compound	space group	case	method	remark	result
wurtzite aluminum nitride	#186	Sc–B defect pair (Sc_Al–B_Al), lowest-energy configuration for each charge state	DD-r2SCAN	not checked against measurements	algebraically smallest eigenvalue of Pij, the elastic dipole tensor, in the 0 charge state (positive if the crystal expands) -7.1 eV; second-largest principal component of the elastic dipole tensor for charge state 0 (positive if the defect expands the lattice) -3.9 eV; highest principal component of the elastic dipole tensor, P_max (charge state 0, positive for expansion of the host) -1.4 eV
zinc-blende GaAs	F-43m	Ga on As's site next to interstitial Li, in its lowest form at each charge	r²SCAN	the spin is unsure	P_min (q = +1, EF at VBM), lowest principal value of the elastic dipole tensor Pij (P > 0 for expansion) -1.8 eV; middle eigenvalue of the elastic dipole tensor, charge state +1, EF at the valence band maximum (positive for lattice expansion) 8.4 eV; highest principal component of the elastic dipole tensor, P_max (charge state +1, Fermi level at the valence band maximum, positive for expansion of the host) 10.5 eV
sapphire (aluminum oxide)	-	Si–Mg defect pair (Si_Al–Mg_Al), lowest-energy configuration for each charge state	HSE06	the pair may not be bound; not checked against measurements	P_min (q = -2, EF at VBM), lowest principal value of the elastic dipole tensor Pij (P > 0 for expansion) 7.7 eV; middle eigenvalue of the elastic dipole tensor, charge state -2, EF at the valence band maximum (positive for lattice expansion) 29.6 eV; highest principal component of the elastic dipole tensor, P_max (charge state -2, Fermi level at the valence band maximum, positive for expansion of the host) 32.0 eV
cubic yttria	-	Co in an interstitial position, at the energy minimum of the migration path	r²SCAN	the supercell may bias an open shell's anisotropy; not checked against measurements	P_min (q = +1, EF at VBM), lowest principal value of the elastic dipole tensor Pij (P > 0 for expansion) 2.5 eV; middle eigenvalue of the elastic dipole tensor, charge state +1, EF at the valence band maximum (positive for lattice expansion) 2.5 eV; highest principal component of the elastic dipole tensor, P_max (charge state +1, Fermi level at the valence band maximum, positive for expansion of the host) 7.0 eV
wurtzite GaN	P63mc	Li on Ga's site next to Si on Ga's site, in its lowest form at each charge	HSE06	not checked against measurements	algebraically smallest eigenvalue of Pij, the elastic dipole tensor, in the 0 charge state (positive if the crystal expands) -6.0 eV; second-largest principal component of the elastic dipole tensor for charge state 0 (positive if the defect expands the lattice) -3.0 eV; highest principal component of the elastic dipole tensor, P_max (charge state 0, positive for expansion of the host) -2.4 eV
alpha-quartz silicon dioxide	-	vacancy–Zr defect pair (V_Si–Zr_Si), lowest-energy configuration for each charge state	r²SCAN	the supercell may bias an open shell's anisotropy; depends on the cell's size; not checked against measurements	P_min (q = -1, EF at VBM), lowest principal value of the elastic dipole tensor Pij (P > 0 for expansion) -7.9 eV; middle eigenvalue of the elastic dipole tensor, charge state -1, EF at the valence band maximum (positive for lattice expansion) 5.0 eV; highest principal component of the elastic dipole tensor, P_max (charge state -1, Fermi level at the valence band maximum, positive for expansion of the host) 10.7 eV
B3 aluminum arsenide	-	H–vacancy defect pair (H_i–V_Al), lowest-energy configuration for each charge state	DD-r2SCAN	not checked against measurements	P_min (q = -2, EF at VBM), lowest principal value of the elastic dipole tensor Pij (P > 0 for expansion) -3.5 eV; middle eigenvalue of the elastic dipole tensor, charge state -2, EF at the valence band maximum (positive for lattice expansion) -1.1 eV; highest principal component of the elastic dipole tensor, P_max (charge state -2, Fermi level at the valence band maximum, positive for expansion of the host) -1.1 eV
alpha-tantalum metal	-	vacancy–Co defect pair (V_Ta–Co_Ta), at the energy minimum of the migration path	PBEsol	this method missed its lab check	minimum principal component of the elastic dipole tensor (positive = expansive) -20.9 eV; intermediate eigenvalue of the elastic dipole tensor (positive for lattice expansion) -20.9 eV; elastic dipole tensor, max. principal value (> 0 for expansion) -20.3 eV
rhombohedral LaAlO3	R-3c	interstitial F, in the lowest form on its migration path	HSE06	rough, as the host's stress is far from linear; depends on the cell's size; a rival form or path lies close; not checked against measurements	P_min (q = +1, EF at VBM), lowest principal value of the elastic dipole tensor Pij (P > 0 for expansion) 8.7 eV; middle eigenvalue of the elastic dipole tensor, charge state +1, EF at the valence band maximum (positive for lattice expansion) 16.1 eV; highest principal component of the elastic dipole tensor, P_max (charge state +1, Fermi level at the valence band maximum, positive for expansion of the host) 27.4 eV
CuAu-I ordered InGaAs2	P-4m2	Si on In's site next to a vacancy of In, an ordered alloy, in its lowest form at each charge	r²SCAN	not checked against measurements	P_min (q = -1, EF at VBM), lowest principal value of the elastic dipole tensor Pij (P > 0 for expansion) -22.8 eV; middle eigenvalue of the elastic dipole tensor, charge state -1, EF at the valence band maximum (positive for lattice expansion) -13.8 eV; highest principal component of the elastic dipole tensor, P_max (charge state -1, Fermi level at the valence band maximum, positive for expansion of the host) -13.4 eV
3C-SiC	F-43m	Sb on Si's site next to a vacancy of Si, in the lowest form on its migration path	PBEsol	not checked against measurements	algebraically smallest eigenvalue of Pij, the elastic dipole tensor, in the 0 charge state (positive if the crystal expands) -22.8 eV; second-largest principal component of the elastic dipole tensor for charge state 0 (positive if the defect expands the lattice) 3.4 eV; highest principal component of the elastic dipole tensor, P_max (charge state 0, positive for expansion of the host) 12.1 eV
beta-gallium(III) oxide	-	Zr–N defect pair (Zr_Ga–N_O), lowest-energy configuration for each charge state	HSE06	the pair may not be bound; the supercell may bias an open shell's anisotropy; not checked against measurements	P_min (q = +1, EF at VBM), lowest principal value of the elastic dipole tensor Pij (P > 0 for expansion) 7.8 eV; middle eigenvalue of the elastic dipole tensor, charge state +1, EF at the valence band maximum (positive for lattice expansion) 12.4 eV; highest principal component of the elastic dipole tensor, P_max (charge state +1, Fermi level at the valence band maximum, positive for expansion of the host) 14.7 eV
baddeleyite-type hafnia	-	Ca–C defect pair (Ca_Hf–C_O), lowest-energy configuration for each charge state	HSE06	the supercell may bias an open shell's anisotropy; not checked against measurements	algebraically smallest eigenvalue of Pij, the elastic dipole tensor, in the 0 charge state (positive if the crystal expands) 7.3 eV; second-largest principal component of the elastic dipole tensor for charge state 0 (positive if the defect expands the lattice) 10.7 eV; highest principal component of the elastic dipole tensor, P_max (charge state 0, positive for expansion of the host) 20.7 eV
cubic diamond (carbon)	-	N–Be defect pair (N_C–Be_C), lowest-energy configuration for each charge state	HSE06	-	P_min (q = +1, EF at VBM), lowest principal value of the elastic dipole tensor Pij (P > 0 for expansion) 7.5 eV; middle eigenvalue of the elastic dipole tensor, charge state +1, EF at the valence band maximum (positive for lattice expansion) 7.5 eV; highest principal component of the elastic dipole tensor, P_max (charge state +1, Fermi level at the valence band maximum, positive for expansion of the host) 15.9 eV
diamond cubic Si	Fd-3m	Sb on Si's site next to Te on Si's site, in its lowest form at each charge	r²SCAN	-	algebraically smallest eigenvalue of Pij, the elastic dipole tensor, in the 0 charge state (positive if the crystal expands) 12.2 eV; second-largest principal component of the elastic dipole tensor for charge state 0 (positive if the defect expands the lattice) 12.2 eV; highest principal component of the elastic dipole tensor, P_max (charge state 0, positive for expansion of the host) 16.4 eV
hafnium orthosilicate	#141	Y–Y defect pair (Y_Hf–Y_Hf), lowest-energy configuration for each charge state	DD-r2SCAN	the supercell may bias an open shell's anisotropy; not checked against measurements	algebraically smallest eigenvalue of Pij, the elastic dipole tensor, in the 0 charge state (positive if the crystal expands) 23.8 eV; second-largest principal component of the elastic dipole tensor for charge state 0 (positive if the defect expands the lattice) 28.1 eV; highest principal component of the elastic dipole tensor, P_max (charge state 0, positive for expansion of the host) 35.6 eV
rock salt tantalum monocarbide	-	vacancy–Nb defect pair (V_Ta–Nb_Ta), at the energy minimum of the migration path	PBEsol	a rival form or path lies close; not checked against measurements	minimum principal component of the elastic dipole tensor (positive = expansive) -5.6 eV; intermediate eigenvalue of the elastic dipole tensor (positive for lattice expansion) -5.1 eV; elastic dipole tensor, max. principal value (> 0 for expansion) -5.1 eV
c-boron arsenide	-	As–As defect pair (As_B–As_B), lowest-energy configuration for each charge state	HSEsol	not checked against measurements	algebraically smallest eigenvalue of Pij, the elastic dipole tensor, in the 0 charge state (positive if the crystal expands) 21.6 eV; second-largest principal component of the elastic dipole tensor for charge state 0 (positive if the defect expands the lattice) 31.2 eV; highest principal component of the elastic dipole tensor, P_max (charge state 0, positive for expansion of the host) 37.9 eV
zinc blende indium(III) phosphide	-	Mg–Be defect pair (Mg_In–Be_In), lowest-energy configuration for each charge state	r²SCAN	the pair may not be bound	P_min (q = -2, EF at VBM), lowest principal value of the elastic dipole tensor Pij (P > 0 for expansion) -12.1 eV; middle eigenvalue of the elastic dipole tensor, charge state -2, EF at the valence band maximum (positive for lattice expansion) -11.7 eV; highest principal component of the elastic dipole tensor, P_max (charge state -2, Fermi level at the valence band maximum, positive for expansion of the host) -11.5 eV
cubic scandia	#206	vacancy–Al defect pair (V_O–Al_Sc), lowest-energy configuration for each charge state	DD-r2SCAN	not checked against measurements	algebraically smallest eigenvalue of Pij, the elastic dipole tensor, in the 0 charge state (positive if the crystal expands) -11.2 eV; second-largest principal component of the elastic dipole tensor for charge state 0 (positive if the defect expands the lattice) -8.4 eV; highest principal component of the elastic dipole tensor, P_max (charge state 0, positive for expansion of the host) -8.0 eV
rock salt zirconium mononitride	#225	vacancy–Nb defect pair (V_Zr–Nb_Zr), at the energy minimum of the migration path	RPBE	a rival form or path lies close; not checked against measurements	minimum principal component of the elastic dipole tensor (positive = expansive) -9.2 eV; intermediate eigenvalue of the elastic dipole tensor (positive for lattice expansion) -8.6 eV; elastic dipole tensor, max. principal value (> 0 for expansion) -8.6 eV
m-zirconium dioxide	-	H–Nb defect pair (H_i–Nb_Zr), lowest-energy configuration for each charge state	HSE06	the supercell may bias an open shell's anisotropy; not checked against measurements	P_min (q = -1, EF at VBM), lowest principal value of the elastic dipole tensor Pij (P > 0 for expansion) -6.2 eV; middle eigenvalue of the elastic dipole tensor, charge state -1, EF at the valence band maximum (positive for lattice expansion) 1.7 eV; highest principal component of the elastic dipole tensor, P_max (charge state -1, Fermi level at the valence band maximum, positive for expansion of the host) 4.5 eV
zinc blende boron nitride	-	H–Mg defect pair (H_i–Mg_B), lowest-energy configuration for each charge state	DD-r2SCAN	not checked against measurements	algebraically smallest eigenvalue of Pij, the elastic dipole tensor, in the 0 charge state (positive if the crystal expands) 27.0 eV; second-largest principal component of the elastic dipole tensor for charge state 0 (positive if the defect expands the lattice) 33.0 eV; highest principal component of the elastic dipole tensor, P_max (charge state 0, positive for expansion of the host) 33.0 eV
sinoite (disilicon dinitride oxide)	-	Au in an interstitial position, at the energy minimum of the migration path	r²SCAN	a rival form or path lies close; not checked against measurements	P_min (q = -1, EF at VBM), lowest principal value of the elastic dipole tensor Pij (P > 0 for expansion) 8.5 eV; middle eigenvalue of the elastic dipole tensor, charge state -1, EF at the valence band maximum (positive for lattice expansion) 12.6 eV; highest principal component of the elastic dipole tensor, P_max (charge state -1, Fermi level at the valence band maximum, positive for expansion of the host) 20.7 eV